| formula | case | functional | remark | result |
|---|---|---|---|---|
| aqueous Si–N bond hydrolysis in the silicon nitride model cluster Si(OH)3-NHSiH3 with assistance from H2PO4⁻ | 1 M etchant, 3 more waters treated explicitly, associative channel | LC-ωPBE-D3(BJ)/SMD//B3LYP-D4 | this method missed its lab check; in ωB97M-V/SMD it lies below a neighboring minimum, so is no barrier from that side | G_rel of the 2nd TS (H transfer, 25 °C, reference: reactants at infinite separation) 27.9 kJ mol⁻¹ |
| the aqueous cleavage of the Si-Ge bond of SiH2(GeH3)-GeH3 (a cluster model of SiGe) by H3PO4 | 3 further explicit waters, etchant at 1 mol/L, direct path with no adduct | r2SCAN-D4/SMD//B3LYP-D4 | this method missed its lab check; in ωB97M-V/SMD it lies below a neighboring minimum, so is no barrier from that side | G_rel of the 2nd TS (H transfer, 25 °C, reference: reactants at infinite separation) 91.8 kJ mol⁻¹ |
| the aqueous cleavage of the Si-N bond of Si(OPO(OH)2)(OH)2-NHSiH3 (a cluster model of nitride in phosphoric acid) by water | 3 further explicit waters, in pure water, associative path | PBE0-D3(BJ)/SMD//B3LYP-D4 | this method missed its lab check; in ωB97M-V/SMD it lies below a neighboring minimum, so is no barrier from that side | G_rel of the 2nd TS (H transfer, 25 °C, reference: reactants at infinite separation) -8.4 kJ mol⁻¹ |
| the aqueous cleavage of the Si-N bond of Si(NH2)3-N(SiH3)2 (a cluster model of silicon nitride) by water (helped by H2SO4) | 3 further explicit waters, etchant at 1 mol/L, its parts already together, associative path | r2SCAN-D4/SMD//B3LYP-D4 | this method missed its lab check; in ωB97M-V/SMD it lies below a neighboring minimum, so is no barrier from that side | G_rel of the 2nd TS (H transfer, 25 °C, reference: reactants at infinite separation) -52.2 kJ mol⁻¹ |
| aqueous cleavage of the Si-N bond of Si(NH2)3-NH2 (a cluster model of silicon nitride) by HO2⁻ (keeping its O-O bond) | 1 M etchant, 3 more waters treated explicitly, associative channel | ωB97M-V/C-PCM//B3LYP-D4 | this method missed its lab check; in ωB97M-V/SMD it lies below a neighboring minimum, so is no barrier from that side | G_rel of the 2nd TS (H transfer, 25 °C, reference: reactants at infinite separation) 44.5 kJ mol⁻¹ |
| Si etch reaction in which HO2⁻(aq) cleaves the Si-Si bond of the model cluster SiH2(SiH3)-SiH3 and retains its own O-O bond | 1 M etchant, 3 more waters treated explicitly, associative channel | ωB97M-V/C-PCM//B3LYP-D4 | this method missed its lab check; no saddle was found, so a constrained structure stands in for it | free energy of the second transition state (Si–Si bond breaking) with respect to the isolated reactants at 25 °C 54.1 kJ mol⁻¹ |
| cleavage of the Si–Ge bond by aqueous OH⁻ in the SiH(GeH3)2-GeH3 cluster model of SiGe | 1 M etchant, 3 more waters treated explicitly, associative channel | LC-ωPBE-D3(BJ)/SMD//B3LYP-D4 | this method missed its lab check; no saddle was found, so a constrained structure stands in for it | G_rel(TS2) at 25 °C (Si–Ge bond rupture, isolated reactants = 0) 64.9 kJ mol⁻¹ |
| the aqueous cleavage of the Hf-O bond of HfF3-OSi(OH)3 (a cluster model of a silicate of Hf) by HF | 3 further explicit waters, etchant at 1 mol/L, a path on which the metal first binds the new group | ωB97M-V/C-PCM//B3LYP-D4 | this method missed its lab check; in ωB97M-V/SMD it lies below a neighboring minimum, so is no barrier from that side; includes the metal's uptake of water; the metal may hold too few waters; forms with a further bridge, which can be much lower, were left out | G_rel of the 2nd TS (H transfer, 25 °C, reference: reactants at infinite separation) -80.5 kJ mol⁻¹; Gibbs free energy of TS3 (H transfer) relative to the separated reactants at 25 °C -113.9 kJ mol⁻¹ |
| aqueous cleavage of the Si-Sb bond of SiH2(OH)-SbH2 (a cluster model of antimony-doped silicon) by HF2⁻ | 1 M etchant, 3 more waters treated explicitly, associative channel | r2SCAN-D4/SMD//B3LYP-D4 | this method missed its lab check; in ωB97M-V/SMD it lies below a neighboring minimum, so is no barrier from that side | ΔG(TS2, Si–Sb cleavage + H transfer) vs. separated reactants at 25 °C 27.5 kJ mol⁻¹ |
| aqueous cleavage of the Si-O bond of Si(OH)3-OH by HF2⁻ with NH4⁺ | 3 additional explicit water molecules, 1 M preassociated etchant, associative pathway | DLPNO-CCSD(T)/CBS//B3LYP-D4 plus ωB97M-V/SMD solvation | this method missed its lab check; in ωB97M-V/SMD it lies below a neighboring minimum, so is no barrier from that side | G_rel of the 2nd TS (H transfer, 25 °C, reference: reactants at infinite separation) 42.8 kJ mol⁻¹ |
| aqueous cleavage of the Si-Si bond of SiF-Si at a corner of a ten-atom cage cut from silicon and capped with H, as on a (111) face (a cluster model of silicon) by HF | 1 M etchant, 3 more waters treated explicitly, associative channel | PBE0-D3(BJ)/SMD//B3LYP-D4 | this method missed its lab check; no saddle was found, so a constrained structure stands in for it | free energy of the second transition state (Si–Si bond breaking) with respect to the isolated reactants at 25 °C 102.9 kJ mol⁻¹ |
| reaction of the F⁻ anion with SiH2F–GeH3 (model compound for SiGe) that cleaves the Si–Ge linkage in water | 1 M etchant, 3 more waters treated explicitly, associative channel | PBE0-D3(BJ)/SMD//B3LYP-D4 | this method missed its lab check; in ωB97M-V/SMD it lies below a neighboring minimum, so is no barrier from that side | Gibbs energy at 25 °C of the second transition state, where the silicon–oxygen bond forms, referenced to infinitely separated reactants 47.6 kJ mol⁻¹ |